DFT results

PtPdSi (#129)
functional: GGA-PBEsol
computed band gap: 0.00 eV

tetragonal diplatinum silicide
functional: WC
computed band gap: 0.00 eV

Ca3Zn (#123)
functional: GGA-PBEsol
computed band gap: 0.00 eV

Hf2Sn (#140)
functional: rVV10
computed band gap: 0.00 eV

Na2Cu2BrClI2 (#156), superlattice period 1 + 1
functional: AM05
computed band gap: 1.34 eV

GdErB3C2 (#47), superlattice period 2 + 2
functional: HISS
computed band gap: 0.00 eV

CsRbZn2Sb2 (#164)
functional: WC
computed band gap: 0.39 eV

Ba2La4FeCo (#160), superlattice period 1 + 1
functional: HSE
computed band gap: 0.00 eV

BiSbNb2O8 (Cm), 2 + 2 superlattice
functional: M06
computed band gap: 3.96 eV

RbCu2Cl2I (#11)
functional: HSE
computed band gap: 3.48 eV

Hg2ZnCdS4 (#8), superlattice period 1 + 1
functional: B3LYP
computed band gap: 1.57 eV

CoRhIn4 (Pmmm), 1 + 1 superlattice
functional: HSE
computed band gap: 0.00 eV

NbMoAs2 (#44), superlattice period 1 + 1
functional: vdW-DF3-opt1
computed band gap: 0.00 eV

ordered Sn0.5Ge0.5O2 (#119)
functional: LAK
computed band gap: 2.10 eV

InSeH (#6)
functional: M05
computed band gap: 3.16 eV

Mg2Cd4S4TeSe (#8)
functional: HSE
computed band gap: 2.30 eV